First-principles data

The reaction Sb2(g) → Sb2* (adsorption of a growth species) on clean AlAs(001)-c(4×4)β (1.28 nm² cell) was studied in r2SCAN+rVV10 (remark: a bond of the slab itself opens; includes a rearrangement of the surface; its k-points omit Γ, so the gap may be too wide), where its post-adsorption slab HOMO vs. E_vac equals -4.75 eV and its lowest unoccupied level of the slab with the molecule adsorbed, relative to vacuum equals -3.68 eV. Within r2SCAN+rVV10, a neutral O atom on C's site in H-covered 4H-SiC(11-20) (1.07 nm² cell) (remark: includes a rearrangement of the surface; its k-points omit Γ, so the gap may be too wide; the dopant has lost some of that site's bonds) is found to have a highest occupied level of the slab (with O in the fifth atomic layer, relative to vacuum) of -4.31 eV and a lowest unoccupied level of the slab (with O in the fifth atomic layer, relative to vacuum) of -2.03 eV. The reaction N-Zr(NEtMe)3* + NH3 + NH3 → N-Zr(NH2)(NEtMe)2* + HNEtMe + NH3 (co-reactant's ligand exchange; following N-H* + Zr(NEtMe)4 → N-Zr(NEtMe)3* + HNEtMe; the grafted Zr is bonded to one NH and one NH2 of the surface) on β-Si3N4(0001) with 6.0 NH2 and 6.0 NH per nm² (1.50 nm² cell) was studied in r2SCAN+rVV10, where its post-reaction HOMO level of the slab relative to E_vac (any gaseous by-product removed) equals -4.27 eV, its E_LUMO of the reacted slab vs. vacuum (any gas-phase product removed) equals -0.63 eV and its Δμ_z per cell (z outward, surface after the step minus surface before, any gaseous product removed) equals 0.41 e Å. The reaction In-O-H* + Sn(NMe2)4 → In-O-Sn(NMe2)3* + HNMe2 (next cycle's ligand exchange; following O-H* + InMe3 → O-InMe2* + CH4 and then O-InMe2* + H2O → O-InMe(OH)* + CH4 and then O-InMe(OH)* + H2O → O-In(OH)2* + CH4; the grafted In is bonded to one O and one OH of the surface) on α-cristobalite SiO2(101) with a single-silanol surface concentration of 4.9 × 10¹⁴ cm⁻² (1.63 nm² cell) was studied in r2SCAN+rVV10 (remark: the starting surface has a lower form), where its post-reaction HOMO level of the slab relative to E_vac (any gaseous by-product removed) equals -5.19 eV, its E_LUMO of the reacted slab vs. vacuum (any gas-phase product removed) equals -1.93 eV and its Δμ_z per cell (z outward, surface after the step minus surface before, any gaseous product removed) equals 0.73 e Å. Within r2SCAN+rVV10, the etch step (*Ge)(*GeH)2Ge• + SF4(g) → (*Ge)(*GeH)2GeF + SF3(g) (the dangling bond taking F from SF4) on Ge(110):H (1 H per top Ge) (1.36 nm² cell) (remark: its k-points omit Γ, so the gap may be too wide) is found to have a pre-reaction highest occupied energy level of the slab with respect to vacuum of -4.88 eV and a lowest unoccupied level of the slab relative to the vacuum level before reaction of -4.07 eV. The etch step HCl(g) → Cl (on 1 In) + H (on 1 As) (HCl splitting its H-Cl bond, starting over In and As) on clean (110) facet of In0.5Ga0.5As (1.46 nm² cell) was studied in r2SCAN+rVV10 (remark: its k-points omit Γ, so the gap may be too wide; the alloy is an ordered stand-in), where its pre-reaction highest occupied energy level of the slab with respect to vacuum equals -5.39 eV and its lowest unoccupied level of the slab relative to the vacuum level before reaction equals -3.75 eV. A neutral S atom on Si's site in H-terminated Si(001)-(2×1) under −3.0% biaxial strain (2.22 nm² cell) was studied in r2SCAN+rVV10 (remark: a carrier lies partly on the slab's underside; includes a rearrangement of the surface; its k-points omit Γ, so the gap may be too wide; the dopant has lost some of that site's bonds), where its highest occupied level of the slab (with S in the third atomic layer (between the dimer rows), relative to vacuum) equals -4.82 eV, its lowest unoccupied level of the slab (with S in the third atomic layer (between the dimer rows), relative to vacuum) equals -3.72 eV, its highest occupied level of the slab (with S in the fourth atomic layer (between the dimer rows), relative to vacuum) equals -4.78 eV and its lowest unoccupied level of the slab (with S in the fourth atomic layer (between the dimer rows), relative to vacuum) equals -3.71 eV. The reaction O-AlCl2* + H2O → O-AlCl(OH)* + HCl (co-reactant's ligand exchange; following O-H* + AlCl3 → O-AlCl2* + HCl; the grafted Al is bonded to one O and one OH of the surface) on amorphous HfO2 with 6.7 OH per nm² (1.19 nm² cell) was studied in r2SCAN+rVV10 (remark: one patch of a glass that a learned potential made), where its vacuum-aligned highest occupied eigenvalue of the initial slab equals -6.61 eV, its slab LUMO energy relative to vacuum before the reaction step equals -2.35 eV, its post-reaction HOMO level of the slab relative to E_vac (any gaseous by-product removed) equals -6.16 eV and its E_LUMO of the reacted slab vs. vacuum (any gas-phase product removed) equals -1.90 eV. Within r2SCAN+rVV10, the etch step (*Ge)2(*GeH)Si(OH) + HCl(g) → (*Ge)(*GeH)SiCl(OH) + *GeH (HCl breaking the Si-Ge back bond) on Si0.5Ge0.5(100) with Si–OH and Ge–H on every dimer, alternating between the two sides of the row (at the Si that starts bonded to O at 1.66, Ge at 2.38, Ge at 2.39 and Ge at 2.46 Å, whose 2.39 Å bond breaks, 1.22 nm² cell) (remark: its k-points omit Γ, so the gap may be too wide; one random arrangement of the alloy) is found to have a pre-reaction highest occupied energy level of the slab with respect to vacuum of -4.72 eV, a lowest unoccupied level of the slab relative to the vacuum level before reaction of -3.23 eV, an E_HOMO of the reacted slab (E_vac = 0, any gas product removed) of -5.03 eV and an E_LUMO − E_vac of the slab (after the step, any gaseous product desorbed) of -3.43 eV.